First-principles data

* pristine monoclinic HfO2(-111), Hf atom (in C9H24HfN3; bonded to 3 N, and to 3 O of the surface) of the adsorbed product of the step Hf(NEtMe)4 → Hf(NEtMe)3* + NEtMe*, surface coverage 0.76 nm⁻²: HSE06 ΔSCF on r²SCAN+rVV10 geometries (remark: its lab check passed, but had no case like this; its calibration, in a metal, may not carry over; the product may have lower forms; less sure for a transition metal in a compound) Hf 4f7/2 XPS peak position on a binding-energy scale zeroed at the adsorbate-free surface's vacuum level and calibrated with one measured line 21.17 eV